First-principles data

Task: estimate the r²SCAN+rVV10 result for polar orthorhombic (Pca21) HfO2 with Y on 6.25% of the cation sites, Ce on 3.12% of the cation sites and compensating vacancies on 1.56% of the O sites (stress-free, one quasi-random Hf29Y2CeO63 cell, uniform polarization reversal with the polar and spacer layers swapping roles) (remark: not checked against measurements).
Answer: energy difference between the reversed and initial states at fixed dopant positions 21.2 meV per formula unit and half the switched polarization along c 46.6 μC cm⁻²

Task: estimate the PBEsol result for polar orthorhombic (Pca21) Hf0.5Zr0.5O2 with Ge on 6.25% of the cation sites ((001) film at +1% biaxial strain, one quasi-random Hf15Zr15Ge2O64 cell, uniform polarization reversal through the tetragonal structure) (remark: not checked against measurements; the tetragonal structure is distorted).
Answer: energy difference between the reversed and initial states at fixed dopant positions 8.1 meV per formula unit and half the switched polarization along c 41.8 μC cm⁻²

Q: What does r²SCAN+rVV10 give for the polar Pca2₁ phase of HfO2 with 6.25 cat.% Sc and 6.25 cat.% Nb (stress-free cell, one SQS of composition Hf28Sc2Nb2O64, uniform +P to -P reversal, polar ↔ spacer layers) (remark: not checked against measurements)?
A: The energy difference between the reversed and initial states at fixed dopant positions is 1.2 meV per formula unit and the half the switched polarization along c is 54.5 μC cm⁻².

Q: What does PBEsol give for polar orthorhombic (Pca21) HfO2 with Ca on 3.12% of the cation sites and compensating vacancies on 1.56% of the O sites ((111) film at +2% biaxial strain, one quasi-random Hf31CaO63 cell, uniform polarization reversal with the polar and spacer layers swapping roles) (remark: not checked against measurements)?
A: The energy difference between the reversed and initial states at fixed dopant positions is 10.9 meV per formula unit and the half the switched polarization along c is 46.0 μC cm⁻².

Task: estimate the r²SCAN+rVV10 result for the polar Pca2₁ phase of HfO2 with 12.5 cat.% Gd and 12.5 cat.% Ta (stress-free cell, one SQS of composition Hf24Gd4Ta4O64, uniform +P to -P reversal, polar ↔ spacer layers) (remark: not checked against measurements).
Answer: energy difference between the reversed and initial states at fixed dopant positions -9.4 meV per formula unit and half the switched polarization along c 52.6 μC cm⁻²

Task: estimate the PBEsol result for polar orthorhombic (Pca21) HfO2 with Ce on 6.25% of the cation sites (Hf30Ce2O64 SQS (one configuration), (111) film strained biaxially by +2%, collective polarization reversal with role reversal of polar and spacer layers) (remark: not checked against measurements).
Answer: energy difference between the reversed and initial states at fixed dopant positions 0.0 meV per formula unit and half the switched polarization along c 47.0 μC cm⁻²

Q: What does r2SCAN give for the polar Pca2₁ phase of HfO2 with 3.12 cat.% Sc and 3.12 cat.% Nb (stress-free cell, one SQS of composition Hf30ScNbO64, uniform +P to -P reversal, polar ↔ spacer layers) (remark: not checked against measurements)?
A: The energy difference between the reversed and initial states at fixed dopant positions is -0.1 meV per formula unit and the half the switched polarization along c is 52.2 μC cm⁻².

Task: estimate the PBEsol result for wurtzite AlN with La on 25% of the cation sites, with the dopants filling adjacent basal planes in turn (stress-free, Al36La12N48 cell, uniform polarization reversal through the layered hexagonal structure) (remark: not checked against measurements).
Answer: energy difference between the reversed and initial states at fixed dopant positions 0.8 meV per formula unit and half the switched polarization along c 111.8 μC cm⁻²

Q: What does r2SCAN give for polar orthorhombic (Pca21) HfO2 with Sc on 12.5% of the cation sites and F on 6.25% of the anion sites (stress-free, one quasi-random Hf28Sc4O60F4 cell, uniform polarization reversal with the polar and spacer layers swapping roles) (remark: not checked against measurements)?
A: The energy difference between the reversed and initial states at fixed dopant positions is 56.2 meV per formula unit and the half the switched polarization along c is 48.4 μC cm⁻².

Q: What does LDA give for polar orthorhombic (Pca21) Hf0.5Zr0.5O2 with Ce on 6.25% of the cation sites (Hf15Zr15Ce2O64 SQS (one configuration), (111) film strained biaxially by +1%, collective polarization reversal with role reversal of polar and spacer layers) (remark: not checked against measurements)?
A: The energy difference between the reversed and initial states at fixed dopant positions is 0.1 meV per formula unit and the half the switched polarization along c is 51.6 μC cm⁻².

Q: What does r²SCAN+rVV10 give for Pca2₁ HfO2 with 3.12% Mg on cation sites, compensated by vacancies on 1.56% of O sites (Hf31MgO63 SQS (one configuration), (111) film strained biaxially by -1%, collective polarization reversal with role reversal of polar and spacer layers) (remark: not checked against measurements)?
A: The energy difference between the reversed and initial states at fixed dopant positions is 21.6 meV per formula unit, the half the switched polarization along c is 52.8 μC cm⁻² and the spontaneous polarization Ps perpendicular to the film plane is 31.1 μC cm⁻².

Task: estimate the LDA result for polar orthorhombic (Pca21) Hf0.5Zr0.5O2 with In on 12.5% of the cation sites and Ta on 12.5% of the cation sites (stress-free, one quasi-random Hf12Zr12In4Ta4O64 cell, uniform polarization reversal with the polar and spacer layers swapping roles) (remark: not checked against measurements).
Answer: energy difference between the reversed and initial states at fixed dopant positions -1.8 meV per formula unit and half the switched polarization along c 56.3 μC cm⁻²

Task: estimate the PBEsol result for Pca2₁ ZrO2 with 6.25% Sc on cation sites, compensated by vacancies on 1.56% of O sites (Zr30Sc2O63 SQS (one configuration), (001) film strained biaxially by +2%, collective polarization reversal with role reversal of polar and spacer layers) (remark: not checked against measurements).
Answer: energy difference between the reversed and initial states at fixed dopant positions 7.7 meV per formula unit and half the switched polarization along c 42.7 μC cm⁻²

Q: What does r²SCAN+rVV10 give for Pca2₁ HfO2 with 6.25% Al on cation sites, compensated by vacancies on 1.56% of O sites (stress-free cell, one SQS of composition Hf30Al2O63, uniform +P to -P reversal, polar ↔ spacer layers) (remark: not checked against measurements)?
A: The energy difference between the reversed and initial states at fixed dopant positions is 23.3 meV per formula unit and the half the switched polarization along c is 44.9 μC cm⁻².

Q: What does LDA give for Y–Si co-doped polar o-phase HfO2 (Pca2_1) with Y on 6.25% and Si on 3.12% of cation sites, compensated by vacancies on 1.56% of O sites (stress-free cell, one SQS of composition Hf29Y2SiO63, uniform +P to -P reversal, polar ↔ spacer layers) (remark: not checked against measurements; includes an atom's hop to another site)?
A: The energy difference between the reversed and initial states at fixed dopant positions is 22.9 meV per formula unit and the half the switched polarization along c is 47.3 μC cm⁻².

Q: What does PBEsol give for La–Al co-doped polar o-phase Hf0.5Zr0.5O2 (Pca2_1) with La on 3.12% and Al on 3.12% of cation sites, compensated by vacancies on 1.56% of O sites (stress-free cell, one SQS of composition Hf15Zr15LaAlO63, uniform +P to -P reversal, polar ↔ spacer layers) (remark: not checked against measurements)?
A: The energy difference between the reversed and initial states at fixed dopant positions is 15.2 meV per formula unit and the half the switched polarization along c is 47.9 μC cm⁻².

Task: estimate the LDA result for wurtzite Al0.75Sc0.25N with 8.33% La on the cation sublattice ((0001)-oriented film at -3% epitaxial strain, biaxial, one Al32Sc12La4N48 special quasirandom structure, uniform switching through the hexagonal layered (h-BN-type) phase) (remark: not checked against measurements).
Answer: energy difference between the reversed and initial states at fixed dopant positions 17.7 meV per formula unit and half the switched polarization along c 128.1 μC cm⁻²

Task: estimate the r²SCAN+rVV10 result for polar orthorhombic (Pca21) Hf0.5Zr0.5O2 with Lu on 12.5% of the cation sites and Nb on 12.5% of the cation sites (stress-free, one quasi-random Hf12Zr12Lu4Nb4O64 cell, uniform polarization reversal with the polar and spacer layers swapping roles) (remark: not checked against measurements).
Answer: energy difference between the reversed and initial states at fixed dopant positions -5.0 meV per formula unit and half the switched polarization along c 53.8 μC cm⁻²

Task: estimate the r2SCAN result for the polar Pca2₁ phase of Hf0.5Zr0.5O2 with 3.12 cat.% Gd and 3.12 cat.% Ta (stress-free cell, one SQS of composition Hf15Zr15GdTaO64, uniform +P to -P reversal, polar ↔ spacer layers) (remark: not checked against measurements).
Answer: energy difference between the reversed and initial states at fixed dopant positions 0.0 meV per formula unit and half the switched polarization along c 51.3 μC cm⁻²

Task: estimate the PBEsol result for the polar Pca2₁ phase of ZrO2 with 6.25 cat.% In and 6.25 cat.% Ta (stress-free cell, one SQS of composition Zr28In2Ta2O64, uniform +P to -P reversal, polar ↔ spacer layers) (remark: not checked against measurements).
Answer: energy difference between the reversed and initial states at fixed dopant positions 1.3 meV per formula unit and half the switched polarization along c 54.1 μC cm⁻²

Q: What does r2SCAN give for polar orthorhombic (Pca21) Hf0.5Zr0.5O2 with Ga on 3.12% of the cation sites and Ta on 3.12% of the cation sites (stress-free, one quasi-random Hf15Zr15GaTaO64 cell, uniform polarization reversal with the polar and spacer layers swapping roles) (remark: not checked against measurements)?
A: The energy difference between the reversed and initial states at fixed dopant positions is -1.0 meV per formula unit and the half the switched polarization along c is 49.4 μC cm⁻².